First-principles data

ordered ZnSe0.25S0.75 (P-43m), cerium replacing zinc (CeZn), an ordered alloy by G₀W₀@r2SCAN + r2SCAN relaxation energies (remark: less sure for a partly filled d or f shell; a charge may not be stable; the host's gap may be too narrow; a doubtful quasiparticle; not converged with the cell's size; not checked against measurements) → (+/2+) CTL above the VBM 0.29 eV
ordered Hf0.5Zr0.5O2 (Cmmm), lithium interstitial (Li_{i}) by DD-RSH-CAM (remark: the carriers may be the host's own; a lower state may be missing; this method missed its lab check) → (0/+) CTL above the VBM 5.95 eV, (0/+) CTL below the CBM 0.58 eV
zinc-blende CdTe (F-43m), interstitial Al by HSE06 + a hydrogenic model with r2SCAN's band mass (remark: a lower state may be missing; spin-orbit coupling matters here, and is left out; the guest may have taken a host atom's site; this method missed its lab check) → (0/+) CTL above the VBM 1.56 eV, (0/+) CTL below the CBM 0.01 eV
wurtzite gallium nitride, complex of tin replacing gallium and a hydrogen interstitial (Sn_{Ga}–H_{i}), net spin 1 μB at charge +1 and 0 μB at charge 0, in a metastable form at charge +1 by DD-r2SCAN (remark: one charge is never the lowest (negative U)) → (0/+) CTL above the VBM 1.36 eV, (0/+) CTL below the CBM 2.34 eV
zinc-blende GaP (F-43m), Zr on Ga's site, in its lowest form at each charge by HSE06 (remark: not checked against measurements) → (-/0) CTL above the VBM 1.97 eV, d(E_T − E_V)/dp, 0/-1 level -3 meV/GPa, d(E_C − E_T)/dp, 0/-1 level -17 meV/GPa
ordered Ga0.875Al0.125As (F-43m), barium replacing gallium (BaGa), an ordered alloy, on the 24g site with 4 As neighbours at a mean 2.46 Å by r2SCAN with HSE06 band edges (remark: spin-orbit coupling matters here, and is left out; this method missed its lab check) → (-/0) CTL above the VBM 0.74 eV, (-/0) CTL below the CBM 0.75 eV
InGaZnO4 (P2/m), Li on Zn's site next to Li on Zn's site, with its cations ordered, net spin 1 μB at charge +1 and 0 μB at charge 0 by HSE06 → (0/+) CTL above the VBM 0.42 eV, (0/+) CTL below the CBM 2.60 eV
wurtzite beryllium oxide, lithium replacing beryllium (LiBe), net spin 1 μB at charge 0 and 0 μB at charge -1 by DD-r2SCAN → (-/0) CTL above the VBM 2.04 eV, (-/0) CTL below the CBM 9.67 eV
wurtzite aluminum nitride (P63mc), complex of magnesium replacing aluminum and zirconium replacing aluminum (MgAl–ZrAl), in its lowest form at each charge by HSE06 (remark: not checked against measurements) → (-/0) CTL above the VBM 5.02 eV, d(E_T − E_V)/dp, 0/-1 level 10 meV/GPa, d(E_C − E_T)/dp, 0/-1 level 34 meV/GPa
Co_i (within the layer) in free-standing single-layer InSe by dielectric-dependent range-separated hybrid r2SCAN (remark: the defect holds the carrier little better than the perfect sheet does; such values missed their lab check) → (+/2+) CTL above the VBM -0.11 eV, (+/2+) CTL below the CBM 3.29 eV, vacuum-referenced (+2/+1) charge transition level -7.06 eV
wurtzite CdSe (P63mc), Re on Cd's site by r2SCAN+rVV10 with HSE06 band edges (remark: spin-orbit coupling matters here, and is left out; less sure for a partly filled d or f shell; a charge may not be stable) → (2+/3+) CTL above the VBM 0.28 eV, (2+/3+) CTL below the CBM 1.31 eV
CuAu-ordered Ga0.5Al0.5As, strontium replacing gallium (SrGa), an ordered alloy by HSE06 (remark: may be too deep; a lower state may be missing; a less sure level; not checked against measurements) → (0/+) CTL above the VBM 0.14 eV, (0/+) CTL below the CBM 1.71 eV, (-/0) CTL above the VBM 0.50 eV, (-/0) CTL below the CBM 1.34 eV
m-hafnium oxide, complex of yttrium replacing hafnium and a hydrogen interstitial (Y_{Hf}–H_{i}), net spin 0 μB at charge 0 and 1 μB at charge -1 by DD-r2SCAN (remark: one charge is never the lowest (negative U)) → (-/0) CTL above the VBM 6.11 eV, (-/0) CTL below the CBM 0.47 eV
ordered Ga0.25Al0.75P (P-43m), rhenium replacing gallium (ReGa), an ordered alloy by G₀W₀@r2SCAN + r2SCAN relaxation energies (remark: spin-orbit coupling matters here, and is left out; less sure for a partly filled d or f shell; not converged with the cell's size; not checked against measurements) → (0/+) CTL above the VBM 1.08 eV, (-/0) CTL above the VBM 2.30 eV
1T-hafnium disulfide, palladium interstitial (Pd_{i}) by G₀W₀@r2SCAN + r2SCAN+rVV10 relaxation energies (remark: a lower state may be missing; less sure for a partly filled d or f shell; a charge may not be stable; not converged with the cell's size; not checked against measurements) → (0/+) CTL above the VBM 0.71 eV
monoclinic zirconia, gold replacing zirconium (AuZr), net spin 1 μB at charge +2 and 0 μB at charge +1, in a metastable form at charge +1 by r2SCAN (remark: one charge would lose its carrier to a band; the host itself traps this carrier about as well; this method missed its lab check) → (+/2+) CTL above the VBM -0.23 eV, (+/2+) CTL below the CBM 4.39 eV
A-type lanthanum oxide, complex of fluorine replacing oxygen and zirconium replacing lanthanum (FO–ZrLa), in its lowest form at each charge by r2SCAN (remark: not checked against measurements) → (0/+) CTL above the VBM 3.91 eV, d(E_T − E_V)/dp, +1/0 level 5 meV/GPa, d(E_C − E_T)/dp, +1/0 level -3 meV/GPa
Si replacing one Ge atom in isolated 1L puckered GeS by dielectric-dependent range-separated hybrid r2SCAN (remark: the defect holds the carrier little better than the perfect sheet does; such values missed their lab check) → (+/2+) CTL above the VBM -0.38 eV, (+/2+) CTL below the CBM 3.84 eV, vacuum-referenced (+2/+1) charge transition level -6.52 eV
OH substituting for Te in freestanding monolayer 2H-WTe2 by dielectric-dependent range-separated hybrid r2SCAN (remark: the same atoms are lower as another defect; such values missed their lab check) → (0/+) CTL above the VBM 0.87 eV, (0/+) CTL below the CBM 1.03 eV, vacuum-referenced (+1/0) charge transition level -4.33 eV, (-/0) CTL above the VBM 1.69 eV, (-/0) CTL below the CBM 0.21 eV, vacuum-referenced (0/-1) charge transition level -3.51 eV
silicon carbodiimide nitride (Aea2), platinum replacing carbon (PtC) by DD-RSH-CAM (remark: spin-orbit coupling matters here, and is left out; less sure for a partly filled d or f shell; the carriers may be the host's own; a charge may not be stable) → (+/2+) CTL above the VBM 0.36 eV, (+/2+) CTL below the CBM 7.10 eV, (3-/2-) CTL above the VBM 5.59 eV, (3-/2-) CTL below the CBM 1.87 eV, (4-/3-) CTL above the VBM 6.52 eV, (4-/3-) CTL below the CBM 0.93 eV
luzonite Ga3AlAs4 (P-43m), interstitial Pt, an ordered alloy by G₀W₀@r2SCAN + r2SCAN relaxation energies (remark: a lower state may be missing; spin-orbit coupling matters here, and is left out; less sure for a partly filled d or f shell; not converged with the cell's size; not checked against measurements) → (0/+) CTL above the VBM 0.28 eV
monoclinic gallium oxide, complex of fluorine replacing oxygen and a gallium vacancy defect (FO–VGa), on the Ga site with 4 O neighbours at a mean 1.84 Å and the O site with 3 Ga neighbours at a mean 1.91 Å, net spin 1 μB at charge -1 and 0 μB at charge -2, in a metastable form at charge -1 by HSE06 → (2-/-) CTL above the VBM 1.54 eV, (2-/-) CTL below the CBM 2.67 eV
bixbyite In2O3 (Ia-3), Zn on In's site next to Zn on In's site, in its lowest form at each charge by HSE06 (remark: the pair may not be bound; its two charges lie on unlike sites or axes; not checked against measurements) → (2-/0) CTL above the VBM 1.70 eV, d(E_T − E_V)/dp, 0/-2 level 3 meV/GPa, d(E_C − E_T)/dp, 0/-2 level 35 meV/GPa
MgZn7Se8 (F-43m), P on Se's site, an ordered alloy, on the 16e site with 3 Zn + 1 Mg neighbours at a mean 2.47 Å by r2SCAN with HSE06 band edges + a polaron self-interaction correction (remark: may be too deep; the host's gap may be too narrow; this method missed its lab check) → (-/0) CTL above the VBM 0.86 eV, (-/0) CTL below the CBM 1.64 eV
beta-silicon nitride, complex of a hydrogen interstitial and a hydrogen interstitial (H_{i}–H_{i}), net spin 1 μB at charge -1 and 0 μB at charge -2, in a metastable form at charge -2 by HSE06 (remark: one charge is never the lowest (negative U); the pair isn't bound at some charges) → (2-/-) CTL above the VBM 5.36 eV, (2-/-) CTL below the CBM 0.41 eV
MgZnO2 (Pmc21), B on Zn's site, an ordered alloy by DD-RSH-CAM + a hydrogenic model with r2SCAN's band mass (remark: the host's gap may be too wide; this method missed its lab check) → (0/+) CTL above the VBM 5.65 eV, (0/+) CTL below the CBM 0.08 eV
rutile tin dioxide (P42/mnm), complex of fluorine replacing oxygen and indium replacing tin (FO–InSn), in its lowest form at each charge by HSE06 (remark: not checked against measurements) → (0/+) CTL above the VBM 0.25 eV, d(E_T − E_V)/dp, +1/0 level -7 meV/GPa, d(E_C − E_T)/dp, +1/0 level 62 meV/GPa
an extra Ba atom in porous organosilicate glass (SiCOH) with two methyl groups to three Si, mean over cells' lowest sites by r2SCAN+rVV10 on r2SCAN geometries (remark: not checked against measurements; the glass is a bond-switching model) → (0/2+) CTL above the VBM 3.81 eV
ordered Ga0.5Al0.5Sb (P-4m2), selenium replacing antimony (SeSb), an ordered alloy by r2SCAN+rVV10 with HSE06 band edges + a hydrogenic model with r2SCAN's band mass (remark: spin-orbit coupling matters here, and is left out; this method missed its lab check) → (0/+) CTL above the VBM 1.08 eV, (0/+) CTL below the CBM 0.01 eV
an adatom of Cl on free-standing monolayer WSe2 (2H) under 2% biaxial compression by dielectric-dependent range-separated hybrid r2SCAN (remark: a charge is only barely stable; such values missed their lab check) → (0/+) CTL above the VBM 0.01 eV, (0/+) CTL below the CBM 2.66 eV, vacuum-referenced (+1/0) charge transition level -5.69 eV
ferroelectric LiNbO3 (R3c), Fe on Nb's site by r2SCAN with HSE06 band edges (remark: less sure for a partly filled d or f shell; the host's gap is unsure; this method missed its lab check) → (3-/2-) CTL above the VBM 4.13 eV, (3-/2-) CTL below the CBM 0.90 eV
2H-molybdenum diselenide, barium replacing molybdenum (BaMo) by DD-RSH-CAM (remark: not converged with the cell's size; a charge may not be stable) → (0/+) CTL above the VBM 0.10 eV, (0/+) CTL below the CBM 1.29 eV, (-/0) CTL above the VBM 0.28 eV, (-/0) CTL below the CBM 1.10 eV